a substitutional fluorine impurity (F_O) in low-density (4.75 g cm⁻³) amorphous InGaZnO4 (at the oxygen site whose three bonds to indium measured 2.11, 2.14 and 2.26 Å before defect formation) was studied in r²SCAN (remark: a learned potential made the glass; not checked against measurements; one site in one model), where its incorporation energy of ½F2 into the O vacancy (initial charge 0, final charge +1, Fermi energy at the CBM, negative if exothermic) equals -4.48 eV and its incorporation energy of ½F2 into the O vacancy (initial charge +2, final charge +1, Fermi energy at the CBM, negative if exothermic) equals -5.08 eV.